Zr4VN (space group C2/c), neutral vacant zirconium site by DFT-r2SCAN => vacancy formation energy of the least electronegative element 2.66 eV, change in net magnetic moment per vacancy 0.12 μ_B